Computed values

According to PBE, ZrTiGe2 (space group Cmmm) has an electronic DOS in a window of about ±0.2 eV centered on the Fermi energy of 0.491 states/eV per atom and a mean Fermi speed of 3.382 10⁵ m/s.
At the LDA level, VFeRu2 (space group Fm-3m, no. 225) (same cell size and shape as Ru2FeSn) shows an electronic DOS in a window of about ±0.2 eV centered on the Fermi energy of 0.942 states/eV per atom, a mean Fermi speed of 2.669 10⁵ m/s, a spin polarization P close to the Fermi level of -9.86 % and a highest spin moment of any atom of 3.048 μB.
According to r²SCAN, LaSb2As3 (space group P-6m2, no. 187) (+1.5% equibiaxial strain in (10-10)) (remark: doubtful) has an electronic DOS in a window of about ±0.2 eV centered on the Fermi energy of 0.287 states/eV per atom.
At the LDA level, ReSSe (space group P-6m2, no. 187) shows an electronic DOS in a window of about ±0.2 eV centered on the Fermi energy of 0.837 states/eV per atom.
According to LDA (VWN), MoCrN2 (space group P-3m1, no. 164) (remark: doubtful) has an electronic DOS in a window of about ±0.2 eV centered on the Fermi energy of 0.689 states/eV per atom and a mean Fermi speed of 4.322 10⁵ m/s.
At the r²SCAN level, NbZrCN (space group P4/mmm, no. 123) (under uniaxial strain of -0.5% in the [001] direction) shows an electronic DOS in a window of about ±0.2 eV centered on the Fermi energy of 0.356 states/eV per atom, a mean Fermi speed of 8.066 10⁵ m/s, a strain energy of 0.661 meV per atom and a uniaxial stress σ (positive in tension) of -3.300 GPa.
According to PBEsol, AuCoGeSi (space group Pmn21, no. 31) (-2.4% equibiaxial strain in (010)) has an electronic DOS in a window of about ±0.2 eV centered on the Fermi energy of 0.367 states/eV per atom, a strain energy of 10.39 meV per atom and a mean in-plane normal stress in the tension-positive convention of -4.711 GPa.
According to r2SCAN+rVV10, MnP-type PtGe (+2% uniaxial deformation along [010], cell otherwise fixed) has an electronic DOS in a window of about ±0.2 eV centered on the Fermi energy of 0.264 states/eV per atom.
According to PBE, Nb4BCS2 (space group P-3m1, no. 164) has an electronic DOS in a window of about ±0.2 eV centered on the Fermi energy of 0.417 states/eV per atom.
According to rev-vdW-DF2, FeWS3Se (space group P3m1) has an electronic DOS in a window of about ±0.2 eV centered on the Fermi energy of 0.504 states/eV per atom, a spin polarization P close to the Fermi level of -45.05 % and a highest spin moment of any atom of 1.524 μB.
According to r2SCAN+rVV10, Ti3CN2 (space group I4/mmm, no. 139) has an electronic DOS in a window of about ±0.2 eV centered on the Fermi energy of 0.336 states/eV per atom.
At the PBE level, TlZnGe (space group P63mc, no. 186) shows an electronic DOS in a window of about ±0.2 eV centered on the Fermi energy of 0.418 states/eV per atom.
According to PBEsol, MnFe2Si (space group Fm-3m) has an electronic DOS in a window of about ±0.2 eV centered on the Fermi energy of 0.994 states/eV per atom, a mean Fermi speed of 1.339 10⁵ m/s, a spin polarization P close to the Fermi level of 98.04 % and a highest spin moment of any atom of 2.401 μB.
At the LDA level, Mo3W (space group P2/m, no. 10) shows an electronic DOS in a window of about ±0.2 eV centered on the Fermi energy of 0.591 states/eV per atom.
According to PW91, Ag2P (space group P6/mmm) has an electronic DOS in a window of about ±0.2 eV centered on the Fermi energy of 0.387 states/eV per atom and a mean Fermi speed of 7.470 10⁵ m/s.
At the r²SCAN level, Mo2NbN3 (space group P-6) shows an electronic DOS in a window of about ±0.2 eV centered on the Fermi energy of 0.759 states/eV per atom.
According to PW91, MoTiHf2Si4 (space group Pmmm, no. 47) (at a pressure of 4 GPa) has an electronic DOS in a window of about ±0.2 eV centered on the Fermi energy of 0.610 states/eV per atom.
At the PBEsol level, a sheet of SnCuO2 (remark: doubtful) shows an electronic DOS in a window of about ±0.2 eV centered on the Fermi energy of 0.254 states/eV per atom.
According to LDA, In3Ni2 (space group P-3m1, no. 164) (+0.5% equibiaxial strain in (11-20)) has an electronic DOS in a window of about ±0.2 eV centered on the Fermi energy of 0.321 states/eV per atom and a mean in-plane normal stress in the tension-positive convention of 1.003 GPa.
According to PW91, CuRu (space group Pm-3m, no. 221) (at a pressure of 12 GPa) has an electronic DOS in a window of about ±0.2 eV centered on the Fermi energy of 1.206 states/eV per atom and a mean Fermi speed of 3.912 10⁵ m/s.
At the r2SCAN+D3(BJ) level, 1T-TiSe2 (at a pressure of 3 GPa) shows an electronic DOS in a window of about ±0.2 eV centered on the Fermi energy of 0.248 states/eV per atom and a mean Fermi speed of 3.711 10⁵ m/s.
At the LDA level, Ga6Na3K (space group I4mm, no. 107) (-3% equibiaxial strain in (001)) (remark: doubtful: the k-mesh, or the interpolation on it, may be too coarse) shows an electronic DOS in a window of about ±0.2 eV centered on the Fermi energy of 0.087 states/eV per atom.
At the PBE level, SrIn2 (space group P63/mmc) (-2% uniaxial strain along [1-100]) shows an electronic DOS in a window of about ±0.2 eV centered on the Fermi energy of 0.167 states/eV per atom, a strain energy of 2.382 meV per atom and a uniaxial stress σ (positive in tension) of -1.238 GPa.
According to PBEsol+D3(BJ), In2GaP2Bi (space group P3m1, no. 156) has an electronic DOS in a window of about ±0.2 eV centered on the Fermi energy of 0.041 states/eV per atom.
At the LDA level, full-Heusler Co2VSi shows an electronic DOS in a window of about ±0.2 eV centered on the Fermi energy of 1.269 states/eV per atom, a mean Fermi speed of 1.718 10⁵ m/s, a spin polarization P close to the Fermi level of -12.53 % and a highest spin moment of any atom of 0.802 μB.
According to LDA, Co7Ir3 (space group P3m1, no. 156) (at a pressure of 2.5 GPa) has an electronic DOS in a window of about ±0.2 eV centered on the Fermi energy of 1.111 states/eV per atom, a spin polarization P close to the Fermi level of -13.90 % and a highest spin moment of any atom of 1.585 μB.
At the PBE level, ZnHg2MgO4 (space group Pmmm, no. 47) (at a pressure of 4 GPa) shows an electronic DOS in a window of about ±0.2 eV centered on the Fermi energy of 0.152 states/eV per atom.
According to PBE+SOC, W2GeSi3 (space group Amm2, no. 38) (-1.5% equibiaxial strain in (100)) has an electronic DOS in a window of about ±0.2 eV centered on the Fermi energy of 0.094 states/eV per atom.
According to PBE+D3, Sn3Si (space group P3m1, no. 156) has an electronic DOS in a window of about ±0.2 eV centered on the Fermi energy of 0.084 states/eV per atom.
At the r2SCAN+rVV10 level, SnCrSr2O6 (space group Fm-3m, no. 225) shows an electronic DOS in a window of about ±0.2 eV centered on the Fermi energy of 0.426 states/eV per atom, a spin polarization P close to the Fermi level of 100 % and a highest spin moment of any atom of 2.085 μB.
At the PBE level, SnTiSe (space group P3m1, no. 156) shows an electronic DOS in a window of about ±0.2 eV centered on the Fermi energy of 0.709 states/eV per atom and a mean Fermi speed of 3.689 10⁵ m/s.
According to r²SCAN, Au2Ti (space group I4/mmm, no. 139) has an electronic DOS in a window of about ±0.2 eV centered on the Fermi energy of 0.458 states/eV per atom, a mean Fermi speed of 3.274 10⁵ m/s, a spin polarization P close to the Fermi level of 44.26 % and a highest spin moment of any atom of 0.438 μB.